DFT results

With r2SCAN, we obtain for hydrogen trapped by the iridium vacancy in IrSi (iridium monosilicide) (Pnma) (H with 1 Ir and 1 Si neighbors) a d_min(H-Ir) of 1.64 Å, a d_min(H-Si) of 1.89 Å and a distance from H to the nearest ideal Ir lattice site (vacant) of 1.20 Å. Calculations on H at the Σ11 (113)[1-10] symmetric tilt grain boundary in fcc Ir (interstitial, 1.17 solute atoms per nm²) with r2SCAN yield a closest H-Ir approach of 1.76 Å, a Bader-analysis charge state of the hydrogen solute (negative = electrons gained) of -0.08 e and an expansion normal to the boundary relative to the clean boundary of 0.02 Å.